* orthorhombic PdLi2Au4 (space group Immm): DFT-r2SCAN polycrystalline shear wave velocity 1.530 km/s, θ_D^el 203.9 K
* orthorhombic Rb2GeClBr3 (space group Immm): DFT-PBEsol polycrystalline shear wave velocity 1.531 km/s, θ_D^el 157.6 K
* VCr3Pt12 (space group Im-3m): SevenNet-l3i5 (machine-learned potential) polycrystalline shear wave velocity 2.203 km/s, θ_D^el 297.8 K
* Co2Ni3Pt5Cu6 (space group P1): EAM (force field) polycrystalline shear wave velocity 1.909 km/s, θ_D^el 278.6 K
* orthorhombic AgCuSc2Sr2Te6 (space group Amm2): PET-OMAD-S (machine-learned potential) polycrystalline shear wave velocity 1.769 km/s, θ_D^el 195.3 K
* Pt2Ni2Cu3Ru (space group I4mm): MACE-MPA-0 (machine-learned potential) polycrystalline shear wave velocity 2.430 km/s, θ_D^el 344.9 K
* orthorhombic PdCs2S2 (space group Immm): DFT-PBEsol polycrystalline shear wave velocity 1.714 km/s, θ_D^el 188.0 K
* monoclinic ZnAgCr4Te5Se3 (space group Cm): PET-OMat-S (machine-learned potential) polycrystalline shear wave velocity 1.802 km/s, θ_D^el 206.7 K
* orthorhombic Al3Co3Ru3ZrHf2 (space group Imm2): PET-OMat-S (machine-learned potential) polycrystalline shear wave velocity 3.091 km/s, θ_D^el 420.0 K
* orthorhombic Co4Fe3Cr (space group Fmm2): MEAM (force field) polycrystalline shear wave velocity 2.975 km/s, θ_D^el 441.5 K
* monoclinic Ga6NSbP2As2 (space group Pm): PET-OMAD-S (machine-learned potential) polycrystalline shear wave velocity 2.717 km/s, θ_D^el 329.4 K
* CsRb3Cd4O2Se4 (space group P1): SevenNet-0 (machine-learned potential) polycrystalline shear wave velocity 1.430 km/s, θ_D^el 153.5 K
* cubic ordered NbCoSi0.25Ge0.75 (space group P-43m): DFT-PBEsol polycrystalline shear wave velocity 3.683 km/s, θ_D^el 496.9 K
* monoclinic Ga4YLaCa2Si2Ge2 (space group C2/m): MACE-MPA-0 (machine-learned potential) polycrystalline shear wave velocity 2.842 km/s, θ_D^el 332.5 K
* monoclinic Ga3ScY4C4O4 (space group Pm): SevenNet-0 (machine-learned potential) polycrystalline shear wave velocity 3.438 km/s, θ_D^el 470.2 K
* monoclinic Pt2Ag2Ta (space group Cm): SevenNet-0 (machine-learned potential) polycrystalline shear wave velocity 1.692 km/s, θ_D^el 223.3 K
* BaSr3Mg2Si4O14 (space group Cm): SevenNet-0 (machine-learned potential) polycrystalline shear wave velocity 3.300 km/s, θ_D^el 448.1 K
* Ti3IrCo2 (space group P-3m1): DFT-PBEsol polycrystalline shear wave velocity 2.726 km/s, θ_D^el 383.1 K
* triclinic Hf3Sc2YC5N (space group P1): PET-OMAD-S (machine-learned potential) polycrystalline shear wave velocity 3.779 km/s, θ_D^el 534.7 K
* orthorhombic Hg2CdTe3 (space group Cmc21): PET-OMAD-S (machine-learned potential) polycrystalline shear wave velocity 1.252 km/s, θ_D^el 129.1 K
* tetragonal Al4RhNi (space group P4/mmm): DFT-r2SCAN polycrystalline shear wave velocity 3.164 km/s, θ_D^el 422.0 K
* triclinic CdRbSbBr5Cl (space group P1): PET-OMat-S (machine-learned potential) polycrystalline shear wave velocity 1.117 km/s, θ_D^el 109.9 K
* Ti5Se2S2 (space group C2/m): PET-OMAD-S (machine-learned potential) polycrystalline shear wave velocity 2.892 km/s, θ_D^el 374.0 K
* tetragonal ordered Hf0.5Zr0.5SiSe4 (space group I-4): PET-OMat-S (machine-learned potential) polycrystalline shear wave velocity 2.105 km/s, θ_D^el 249.6 K